First-principles data

1. CaLaRh2As2 (Imm2, orthorhombic): DFT-r2SCAN ρλ along the worst axis 30.0 ×10⁻¹⁶ Ω m²
2. NbPt4 (Imma, orthorhombic): DFT-r2SCAN ρλ along the worst axis 24.2 ×10⁻¹⁶ Ω m²
3. Mg3Hf2TaN6 (C2/m): DFT-r2SCAN ρλ along the worst axis 44.8 ×10⁻¹⁶ Ω m²
4. SrPd2Ga5 (Immm): DFT-r2SCAN ρλ along the worst axis 21.9 ×10⁻¹⁶ Ω m²
5. La3Ga3Si2 (Cmcm, orthorhombic): DFT-r2SCAN ρλ along the worst axis 30.4 ×10⁻¹⁶ Ω m²
6. Cs3Ag2ScF9 (P-3m1, trigonal): DFT-r2SCAN ρλ along the worst axis 410 ×10⁻¹⁶ Ω m², charge-current spin polarization P_j -100 %
7. MnPt2Au (P4/mmm): DFT-r2SCAN ρλ along the worst axis 15.1 ×10⁻¹⁶ Ω m², charge-current spin polarization P_j 58 %
8. BaMg2InGe (I4mm, tetragonal): DFT-r2SCAN ρλ along the worst axis 60.3 ×10⁻¹⁶ Ω m²
9. CaAgZnSn2 (I-4m2): DFT-r2SCAN ρλ along the worst axis 31.2 ×10⁻¹⁶ Ω m²
10. Sc12RhIn3 (P4/mmm, tetragonal): DFT-r2SCAN ρλ along the worst axis 42.6 ×10⁻¹⁶ Ω m², charge-current spin polarization P_j 11 %
11. Mg3Ni2Ga2 (Pbcm): DFT-r2SCAN ρλ along the worst axis 32.0 ×10⁻¹⁶ Ω m²
12. ordered USe0.5S0.5 (R-3m, rhombohedral): DFT-r2SCAN ρλ along the worst axis 71.5 ×10⁻¹⁶ Ω m²